Relaxed structures from a DFT study of the etch step (*O)2SiF2 + H2O(g) → (*O)SiF2(OH) + *OH (H2O breaking the Si-O back bond; once the site has reacted with 1 HF) on amorphous SiO2 with 1.4 free OH per nm²

They can include metastable forms, forms that only their symmetry keeps from distorting, and reference structures, such as a clean host or a free molecule. Many lattices were held, and may come from another functional. Learned potentials proposed many of the starting structures, and made any amorphous part.

A slab (2 F, 10 H, 58 O and 29 Si atoms), relaxed in r2SCAN+rVV10 with the first 34 atoms held:
99
Lattice="12.0481 0 0 -0.1842 12.0409 0 0 0 25" pbc="T T F"
H 6.495 8.504 6
H 1.397 2.37 6.221
H 5.891 4.253 6.189
H 11.44 11.547 6.235
O 0.269 11.591 6.618
O 0.771 2.226 6.933
O 8.161 3.645 7.092
H 10.633 4.226 7.212
Si 6.606 3.958 7.436
Si 6.571 8.685 7.449
Si 0.771 0.764 7.654
O 7.192 10.182 7.744
H 2.94 4.14 7.884
Si 9.444 3.98 8.027
O 5.941 2.668 8.148
O 7.549 7.546 8.092
O 5.076 8.57 8.086
O 2.237 0.405 8.21
O 6.488 5.182 8.481
O 9.145 0.083 8.704
O 11.695 0.874 8.784
O 9.067 5.368 8.81
O 3.884 10.753 8.875
O 9.703 2.679 8.951
Si 7.654 6.183 8.968
Si 7.948 10.878 9.001
Si 3.326 0.06 9.347
Si 10.2 1.178 9.301
Si 4.285 9.267 9.312
O 8.806 9.659 9.647
O 2.968 8.441 9.835
O 6.863 11.426 10.101
O 5.329 9.28 10.562
O 2.308 11.819 10.685
Si 3.029 4.286 9.379
O 4.466 1.145 9.638
Si 5.362 2.466 9.625
O 3.018 5.875 9.603
O 4.42 3.709 10.021
O 1.815 3.596 10.215
O 6.698 2.342 10.536
O 7.307 6.413 10.529
Si 2.831 7.063 10.657
O 10.39 1.076 10.883
Si 9.128 9.448 11.265
O 1.396 6.927 11.4
O 9.101 3.206 11.603
O 11.765 3.239 11.716
O 4.083 7.12 11.697
O 10.576 10.01 11.691
Si 7.066 11.538 11.699
Si 7.691 2.453 11.773
Si 1.336 3.359 11.762
O 8.961 7.915 11.767
Si 10.467 2.329 11.916
Si 5.013 8.439 11.946
Si 7.63 7 11.998
O 7.991 10.29 12.077
Si 1.991 0.299 12.154
O 8.162 0.857 12.172
O 1.971 1.937 12.248
O 6.42 7.94 12.535
O 0.314 11.792 12.478
O 5.755 11.825 12.592
O 1.732 4.687 12.654
Si 1.066 6.193 12.821
O 4.221 9.431 12.907
O 6.871 3.002 13.008
Si 11.27 10.702 13.009
O 7.779 5.824 13.092
O 11.537 5.934 13.15
O 2.862 11.747 13.231
O 10.352 1.665 13.362
O 0.051 9.549 13.795
Si 9.127 0.582 13.92
O 1.548 7.276 13.948
Si 3.591 10.486 13.947
O 10.044 11.362 13.893
Si 6.002 12.01 14.25
O 7.589 11.648 14.385
H 11.3 2.812 14.523
Si 7.115 2.621 14.579
Si 10.756 5.979 14.558
O 11.934 3.518 14.74
Si 7.918 5.409 14.673
F 10.154 7.458 14.656
Si 1.178 8.731 14.654
O 5.964 1.487 14.84
O 8.534 1.88 14.83
O 9.502 5.01 14.776
O 2.501 9.663 14.794
O 4.834 11.061 14.853
O 7.091 4.105 15.222
H 7.803 7.484 15.495
O 7.45 6.603 15.648
H 0.059 3.431 15.682
F 11.721 5.928 15.82
O 0.684 8.498 16.166
H 0.299 7.648 16.394

A slab (2 F, 10 H, 58 O and 29 Si atoms), relaxed in r2SCAN+rVV10 with the first 34 atoms held:
99
Lattice="12.0481 0 0 -0.1842 12.0409 0 0 0 25" pbc="T T F"
H 6.495 8.504 6
H 1.397 2.37 6.221
H 5.891 4.253 6.189
H 11.44 11.547 6.235
O 0.269 11.591 6.618
O 0.771 2.226 6.933
O 8.161 3.645 7.092
H 10.633 4.226 7.212
Si 6.606 3.958 7.436
Si 6.571 8.685 7.449
Si 0.771 0.764 7.654
O 7.192 10.182 7.744
H 2.94 4.14 7.884
Si 9.444 3.98 8.027
O 5.941 2.668 8.148
O 7.549 7.546 8.092
O 5.076 8.57 8.086
O 2.237 0.405 8.21
O 6.488 5.182 8.481
O 9.145 0.083 8.704
O 11.695 0.874 8.784
O 9.067 5.368 8.81
O 3.884 10.753 8.875
O 9.703 2.679 8.951
Si 7.654 6.183 8.968
Si 7.948 10.878 9.001
Si 3.326 0.06 9.347
Si 10.2 1.178 9.301
Si 4.285 9.267 9.312
O 8.806 9.659 9.647
O 2.968 8.441 9.835
O 6.863 11.426 10.101
O 5.329 9.28 10.562
O 2.308 11.819 10.685
Si 3.055 4.299 9.369
O 4.463 1.145 9.639
Si 5.369 2.46 9.624
O 3.065 5.887 9.579
O 4.429 3.705 10.026
O 1.828 3.63 10.208
O 6.71 2.326 10.521
O 7.317 6.412 10.532
Si 2.844 7.057 10.65
O 10.388 1.077 10.885
Si 9.126 9.45 11.266
O 1.405 6.853 11.371
O 9.098 3.216 11.589
O 11.773 3.236 11.694
Si 1.345 3.359 11.736
O 4.081 7.123 11.702
O 10.572 10.028 11.681
Si 7.068 11.542 11.7
Si 7.688 2.463 11.768
O 8.966 7.921 11.768
Si 10.463 2.34 11.903
Si 5.018 8.44 11.949
Si 7.641 6.998 12.007
O 7.991 10.296 12.079
Si 1.989 0.294 12.151
O 8.168 0.868 12.179
O 1.97 1.94 12.245
O 6.424 7.939 12.53
O 0.307 11.809 12.472
O 5.754 11.835 12.585
O 1.716 4.643 12.71
Si 1.053 6.183 12.819
O 4.218 9.433 12.905
O 6.845 3.016 12.982
Si 11.257 10.72 13.001
O 7.79 5.826 13.101
O 11.552 5.878 13.175
O 2.854 11.749 13.232
O 10.358 1.723 13.373
O 0.031 9.566 13.788
Si 9.109 0.617 13.914
O 1.547 7.296 13.906
Si 3.583 10.482 13.949
O 10.034 11.406 13.867
Si 5.991 12.021 14.246
H 11.046 3.052 14.42
O 7.581 11.674 14.389
Si 7.074 2.649 14.563
H 0.462 3.625 14.57
Si 10.832 5.727 14.639
Si 1.154 8.732 14.642
Si 7.912 5.411 14.689
F 10.21 7.239 14.736
O 5.936 1.5 14.82
O 8.504 1.92 14.801
O 11.585 3.785 14.792
O 9.453 4.906 14.813
O 2.482 9.663 14.783
O 4.825 11.067 14.846
O 7.013 4.131 15.199
H 8.046 7.407 15.632
O 7.487 6.624 15.658
F 11.807 5.896 15.9
O 0.666 8.484 16.149
H 0.202 7.662 16.341

A slab (2 F, 10 H, 58 O and 29 Si atoms), relaxed in r2SCAN+rVV10 with the first 34 atoms held:
99
Lattice="12.0481 0 0 -0.1842 12.0409 0 0 0 25" pbc="T T F"
H 6.495 8.504 6
H 1.397 2.37 6.221
H 5.891 4.253 6.189
H 11.44 11.547 6.235
O 0.269 11.591 6.618
O 0.771 2.226 6.933
O 8.161 3.645 7.092
H 10.633 4.226 7.212
Si 6.606 3.958 7.436
Si 6.571 8.685 7.449
Si 0.771 0.764 7.654
O 7.192 10.182 7.744
H 2.94 4.14 7.884
Si 9.444 3.98 8.027
O 5.941 2.668 8.148
O 7.549 7.546 8.092
O 5.076 8.57 8.086
O 2.237 0.405 8.21
O 6.488 5.182 8.481
O 9.145 0.083 8.704
O 11.695 0.874 8.784
O 9.067 5.368 8.81
O 3.884 10.753 8.875
O 9.703 2.679 8.951
Si 7.654 6.183 8.968
Si 7.948 10.878 9.001
Si 3.326 0.06 9.347
Si 10.2 1.178 9.301
Si 4.285 9.267 9.312
O 8.806 9.659 9.647
O 2.968 8.441 9.835
O 6.863 11.426 10.101
O 5.329 9.28 10.562
O 2.308 11.819 10.685
Si 3.028 4.286 9.378
O 4.466 1.144 9.639
Si 5.362 2.466 9.624
O 3.017 5.875 9.602
O 4.419 3.709 10.02
O 1.815 3.595 10.214
O 6.696 2.342 10.537
O 7.307 6.413 10.529
Si 2.831 7.063 10.656
O 10.388 1.074 10.882
Si 9.127 9.447 11.265
O 1.396 6.927 11.398
O 9.101 3.205 11.601
O 11.765 3.237 11.713
O 4.083 7.119 11.696
O 10.577 10.01 11.689
Si 7.065 11.537 11.699
Si 7.691 2.452 11.774
Si 1.336 3.358 11.761
O 8.962 7.915 11.769
Si 10.467 2.328 11.915
Si 5.013 8.438 11.946
Si 7.631 6.999 11.999
O 7.99 10.289 12.076
Si 1.991 0.299 12.153
O 8.161 0.856 12.173
O 1.973 1.937 12.249
O 6.42 7.938 12.535
O 0.313 11.794 12.476
O 5.754 11.825 12.592
O 1.735 4.686 12.652
Si 1.068 6.192 12.819
O 4.219 9.428 12.908
O 6.873 3.001 13.01
Si 11.27 10.702 13.005
O 7.781 5.824 13.094
O 11.54 5.932 13.15
O 2.858 11.745 13.234
O 10.351 1.663 13.36
O 0.054 9.549 13.79
Si 9.128 0.58 13.92
O 1.552 7.276 13.945
Si 3.59 10.485 13.947
O 10.045 11.36 13.891
Si 6.002 12.008 14.25
O 7.589 11.646 14.384
H 11.277 2.822 14.519
Si 7.117 2.618 14.581
Si 10.763 5.965 14.561
O 11.919 3.526 14.717
Si 7.921 5.405 14.675
F 10.16 7.445 14.662
Si 1.178 8.729 14.651
O 5.965 1.485 14.842
O 8.536 1.876 14.832
O 9.504 5.001 14.775
O 2.501 9.661 14.796
O 4.833 11.06 14.852
O 7.093 4.101 15.225
H 7.81 7.478 15.496
H 0.112 3.409 15.641
O 7.456 6.598 15.652
F 11.73 5.917 15.821
O 0.677 8.496 16.161
H 0.297 7.643 16.387

A slab (2 F, 10 H, 58 O and 29 Si atoms), relaxed in r2SCAN+rVV10 with the first 34 atoms held:
99
Lattice="12.0481 0 0 -0.1842 12.0409 0 0 0 25" pbc="T T F"
H 6.495 8.504 6
H 1.397 2.37 6.221
H 5.891 4.253 6.189
H 11.44 11.547 6.235
O 0.269 11.591 6.618
O 0.771 2.226 6.933
O 8.161 3.645 7.092
H 10.633 4.226 7.212
Si 6.606 3.958 7.436
Si 6.571 8.685 7.449
Si 0.771 0.764 7.654
O 7.192 10.182 7.744
H 2.94 4.14 7.884
Si 9.444 3.98 8.027
O 5.941 2.668 8.148
O 7.549 7.546 8.092
O 5.076 8.57 8.086
O 2.237 0.405 8.21
O 6.488 5.182 8.481
O 9.145 0.083 8.704
O 11.695 0.874 8.784
O 9.067 5.368 8.81
O 3.884 10.753 8.875
O 9.703 2.679 8.951
Si 7.654 6.183 8.968
Si 7.948 10.878 9.001
Si 3.326 0.06 9.347
Si 10.2 1.178 9.301
Si 4.285 9.267 9.312
O 8.806 9.659 9.647
O 2.968 8.441 9.835
O 6.863 11.426 10.101
O 5.329 9.28 10.562
O 2.308 11.819 10.685
Si 3.028 4.286 9.379
O 4.466 1.145 9.638
Si 5.363 2.466 9.625
O 3.016 5.875 9.603
O 4.419 3.709 10.021
O 1.815 3.596 10.217
O 6.698 2.342 10.536
O 7.307 6.413 10.528
Si 2.832 7.063 10.657
O 10.389 1.075 10.883
Si 9.128 9.447 11.265
O 1.399 6.928 11.403
O 9.101 3.205 11.604
O 11.764 3.238 11.715
O 4.086 7.118 11.694
O 10.577 10.01 11.69
Si 7.066 11.536 11.699
Si 7.691 2.451 11.773
Si 1.335 3.359 11.764
O 8.962 7.914 11.767
Si 10.467 2.327 11.917
Si 5.014 8.438 11.945
Si 7.631 6.999 11.997
O 7.99 10.288 12.076
Si 1.992 0.298 12.154
O 8.162 0.856 12.172
O 1.97 1.936 12.25
O 6.422 7.939 12.534
O 0.315 11.79 12.478
O 5.755 11.825 12.59
O 1.731 4.687 12.656
Si 1.068 6.193 12.824
O 4.222 9.428 12.907
O 6.871 3 13.009
Si 11.272 10.699 13.008
O 7.778 5.822 13.091
O 11.538 5.94 13.152
O 2.864 11.747 13.231
O 10.353 1.66 13.361
O 0.053 9.541 13.788
Si 9.13 0.579 13.92
Si 3.593 10.485 13.946
O 10.046 11.357 13.894
O 1.553 7.273 13.953
Si 6.003 12.008 14.249
O 7.59 11.645 14.383
H 11.283 2.829 14.535
Si 7.118 2.618 14.58
Si 10.755 5.981 14.56
O 11.924 3.535 14.726
Si 7.916 5.407 14.672
F 10.147 7.459 14.653
Si 1.181 8.73 14.654
O 5.967 1.484 14.842
O 8.537 1.877 14.83
O 9.501 5.011 14.778
O 2.503 9.662 14.791
O 4.836 11.059 14.851
O 7.093 4.101 15.223
H 7.788 7.483 15.493
O 7.441 6.6 15.646
H 0.119 3.43 15.651
F 11.716 5.94 15.824
O 0.69 8.51 16.169
H 0.251 7.687 16.397

A slab (2 F, 10 H, 58 O and 29 Si atoms), relaxed in r2SCAN+rVV10 with the first 34 atoms held:
99
Lattice="12.0481 0 0 -0.1842 12.0409 0 0 0 25" pbc="T T F"
H 6.495 8.504 6
H 1.397 2.37 6.221
H 5.891 4.253 6.189
H 11.44 11.547 6.235
O 0.269 11.591 6.618
O 0.771 2.226 6.933
O 8.161 3.645 7.092
H 10.633 4.226 7.212
Si 6.606 3.958 7.436
Si 6.571 8.685 7.449
Si 0.771 0.764 7.654
O 7.192 10.182 7.744
H 2.94 4.14 7.884
Si 9.444 3.98 8.027
O 5.941 2.668 8.148
O 7.549 7.546 8.092
O 5.076 8.57 8.086
O 2.237 0.405 8.21
O 6.488 5.182 8.481
O 9.145 0.083 8.704
O 11.695 0.874 8.784
O 9.067 5.368 8.81
O 3.884 10.753 8.875
O 9.703 2.679 8.951
Si 7.654 6.183 8.968
Si 7.948 10.878 9.001
Si 3.326 0.06 9.347
Si 10.2 1.178 9.301
Si 4.285 9.267 9.312
O 8.806 9.659 9.647
O 2.968 8.441 9.835
O 6.863 11.426 10.101
O 5.329 9.28 10.562
O 2.308 11.819 10.685
Si 3.045 4.288 9.375
O 4.468 1.137 9.632
Si 5.364 2.457 9.623
O 3.103 5.881 9.56
O 4.422 3.695 10.029
O 1.823 3.646 10.234
O 6.685 2.321 10.546
O 7.335 6.405 10.542
Si 2.884 7.046 10.631
O 10.336 1.044 10.883
O 1.46 6.909 11.34
Si 9.12 9.443 11.26
O 9.069 3.189 11.602
O 11.731 3.168 11.645
Si 1.284 3.348 11.748
O 4.14 7.09 11.681
O 10.559 10.027 11.669
Si 7.045 11.522 11.702
Si 7.661 2.449 11.794
O 9.006 7.895 11.759
Si 10.426 2.299 11.924
Si 5.03 8.442 11.94
Si 7.662 6.989 12.019
O 7.972 10.27 12.07
Si 1.967 0.288 12.153
O 8.113 0.846 12.21
O 1.95 1.933 12.24
H 10.777 6.794 12.503
O 6.441 7.943 12.514
O 0.286 11.787 12.476
O 11.342 6.022 12.634
O 5.727 11.771 12.594
O 1.532 4.67 12.699
Si 0.897 6.204 12.7
O 4.198 9.388 12.909
O 6.833 3.012 13.019
Si 11.225 10.714 13.001
O 7.781 5.842 13.162
O 2.808 11.694 13.24
O 10.311 1.651 13.365
H 4.963 6.007 13.414
O -0.054 9.526 13.787
Si 9.101 0.595 13.924
O 1.336 7.224 13.893
O 9.992 11.351 13.887
Si 3.527 10.422 13.954
O 5.312 5.687 14.251
Si 5.954 11.968 14.255
O 7.554 11.595 14.406
Si 6.893 5.552 14.542
Si 7.075 2.612 14.594
Si 1.057 8.67 14.631
O 8.434 8.832 14.613
H 8.195 9.776 14.584
O 5.929 1.451 14.818
O 8.48 1.852 14.843
O 2.425 9.556 14.752
O 4.777 11.015 14.849
O 7.074 4.079 15.26
O 7.425 6.603 15.649
Si 8.298 7.919 15.92
O 0.557 8.436 16.14
H 11.742 8.036 16.289
F 9.755 7.456 16.356
F 7.691 8.702 17.139

A slab (2 F, 10 H, 58 O and 29 Si atoms), relaxed in r2SCAN+rVV10 with the first 34 atoms held:
99
Lattice="12.0481 0 0 -0.1842 12.0409 0 0 0 25" pbc="T T F"
H 6.495 8.504 6
H 1.397 2.37 6.221
H 5.891 4.253 6.189
H 11.44 11.547 6.235
O 0.269 11.591 6.618
O 0.771 2.226 6.933
O 8.161 3.645 7.092
H 10.633 4.226 7.212
Si 6.606 3.958 7.436
Si 6.571 8.685 7.449
Si 0.771 0.764 7.654
O 7.192 10.182 7.744
H 2.94 4.14 7.884
Si 9.444 3.98 8.027
O 5.941 2.668 8.148
O 7.549 7.546 8.092
O 5.076 8.57 8.086
O 2.237 0.405 8.21
O 6.488 5.182 8.481
O 9.145 0.083 8.704
O 11.695 0.874 8.784
O 9.067 5.368 8.81
O 3.884 10.753 8.875
O 9.703 2.679 8.951
Si 7.654 6.183 8.968
Si 7.948 10.878 9.001
Si 3.326 0.06 9.347
Si 10.2 1.178 9.301
Si 4.285 9.267 9.312
O 8.806 9.659 9.647
O 2.968 8.441 9.835
O 6.863 11.426 10.101
O 5.329 9.28 10.562
O 2.308 11.819 10.685
Si 3.019 4.288 9.374
O 4.471 1.139 9.634
Si 5.356 2.469 9.625
O 3.069 5.879 9.575
O 4.392 3.694 10.024
O 1.786 3.638 10.224
O 7.325 6.389 10.54
O 6.671 2.401 10.558
Si 2.868 7.053 10.64
O 10.395 1.066 10.88
Si 9.113 9.454 11.27
O 1.44 6.897 11.359
O 9.094 3.204 11.605
O 11.718 3.247 11.74
O 4.115 7.108 11.696
O 8.976 7.909 11.746
O 10.549 10.035 11.704
Si 7.056 11.546 11.702
Si 7.675 2.458 11.792
Si 1.299 3.346 11.756
Si 10.433 2.294 11.939
Si 5.03 8.449 11.944
Si 7.661 6.988 12.007
O 8.125 0.869 12.133
O 7.965 10.282 12.072
Si 1.971 0.275 12.157
O 1.932 1.922 12.232
H 10.993 5.332 12.402
O 6.425 7.912 12.527
O 0.298 11.772 12.488
O 5.737 11.807 12.594
O 1.62 4.662 12.694
Si 0.983 6.194 12.757
O 11.406 6.064 12.876
O 4.219 9.408 12.917
Si 11.243 10.697 13.033
O 6.904 3.014 13.057
O 7.824 5.837 13.149
O 2.827 11.708 13.241
O 10.315 1.635 13.372
H 5.033 6.144 13.561
O -0.005 9.514 13.799
O 1.415 7.228 13.922
Si 9.146 0.57 14.006
Si 3.562 10.45 13.963
O 10.052 11.349 13.959
O 5.391 5.692 14.33
Si 5.988 11.997 14.251
H 10.542 6.593 14.433
O 7.582 11.646 14.369
Si 7.142 2.607 14.63
Si 6.979 5.546 14.565
F 8.602 8.734 14.57
Si 1.112 8.683 14.656
O 5.973 1.472 14.847
O 2.466 9.585 14.774
O 8.546 1.852 14.914
O 4.807 11.049 14.851
O 7.152 4.08 15.288
O 10.298 6.893 15.329
O 7.606 6.601 15.623
Si 8.874 7.591 15.627
H 11.894 7.833 16.232
O 0.616 8.415 16.159
F 8.993 8.245 17.045

A slab (2 F, 10 H, 58 O and 29 Si atoms), relaxed in r2SCAN+rVV10 with the first 34 atoms held:
99
Lattice="12.0481 0 0 -0.1842 12.0409 0 0 0 25" pbc="T T F"
H 6.495 8.504 6
H 1.397 2.37 6.221
H 5.891 4.253 6.189
H 11.44 11.547 6.236
O 0.269 11.59 6.618
O 0.771 2.226 6.933
O 8.161 3.645 7.092
H 10.634 4.226 7.212
Si 6.606 3.958 7.436
Si 6.571 8.685 7.449
Si 0.771 0.764 7.654
O 7.192 10.182 7.744
H 2.94 4.14 7.884
Si 9.444 3.98 8.027
O 5.941 2.668 8.148
O 7.549 7.546 8.092
O 5.076 8.57 8.086
O 2.237 0.405 8.21
O 6.488 5.182 8.481
O 9.145 0.083 8.704
O 11.695 0.874 8.784
O 9.067 5.368 8.81
O 3.884 10.753 8.875
O 9.703 2.679 8.951
Si 7.654 6.183 8.968
Si 7.948 10.878 9
Si 3.326 0.06 9.346
Si 10.2 1.178 9.301
Si 4.285 9.267 9.312
O 8.806 9.659 9.647
O 2.968 8.441 9.835
O 6.863 11.426 10.101
O 5.329 9.28 10.562
O 2.308 11.819 10.685
Si 3.046 4.29 9.373
O 4.469 1.137 9.635
Si 5.363 2.457 9.621
O 3.091 5.881 9.557
O 4.421 3.694 10.03
O 1.82 3.638 10.223
O 6.704 2.316 10.517
O 7.337 6.392 10.547
Si 2.873 7.047 10.629
O 10.355 1.054 10.887
O 1.441 6.902 11.33
Si 9.116 9.458 11.265
O 9.082 3.204 11.601
O 11.744 3.2 11.678
O 4.123 7.098 11.671
O 10.553 10.051 11.673
Si 7.043 11.535 11.701
Si 7.666 2.463 11.771
Si 1.311 3.359 11.75
O 8.966 7.933 11.777
Si 10.441 2.312 11.908
Si 5.027 8.425 11.94
Si 7.669 6.983 12.018
Si 1.97 0.294 12.148
O 7.968 10.29 12.081
O 8.131 0.866 12.198
O 1.959 1.938 12.238
O 6.43 7.913 12.548
O 0.284 11.813 12.476
O 5.724 11.813 12.581
O 1.601 4.67 12.697
O 11.373 6.074 12.679
Si 0.93 6.201 12.709
O 4.234 9.394 12.926
O 6.81 3.037 12.97
Si 11.223 10.735 13.003
H 11.004 5.305 13.143
O 7.848 5.847 13.166
O 2.821 11.708 13.225
O 10.315 1.704 13.381
O -0.04 9.57 13.807
Si 9.062 0.61 13.911
O 1.382 7.243 13.883
Si 3.54 10.44 13.944
O 9.984 11.398 13.864
Si 5.942 12.01 14.243
H 10.509 3.154 14.412
O 7.535 11.678 14.405
Si 7.021 2.655 14.546
O 10.746 4.089 14.591
Si 1.074 8.685 14.618
H 6.264 7.446 14.733
O 2.432 9.589 14.742
O 5.889 1.499 14.796
O 8.459 1.938 14.79
Si 7.51 5.61 14.766
O 4.778 11.05 14.844
O 6.966 4.121 15.209
O 6.407 6.663 15.273
O 8.92 5.789 15.555
Si 10.199 4.882 15.883
O 0.583 8.429 16.126
F 11.354 5.865 16.334
H 0.134 7.602 16.326
F 9.913 3.912 17.083
